First-principles data

KZnSb [P63/mmc] / M06-SX / calculated E$_{gap}$: 1.30 eV
indium gallium phosphide InGa$_4$P$_5$ [I$\bar{4}$m2] / HSE06 hybrid DFT / calculated E$_{gap}$: 2.22 eV
rubidium potassium magnesium hydride RbKMgH$_4$ [I4mm], at a pressure of 5 GPa / r2SCAN meta-GGA / volume per atom: 14.1 Å3/atom
potassium sodium zinc antimonide KNaZn$_2$Sb$_2$ [P$\bar{3}$m1] / PET-OMAD-S+D3(BJ) (machine-learned potential) (remark: without LO-TO splitting) / maximum zone-center phonon frequency (no LO-TO splitting): 224 cm⁻¹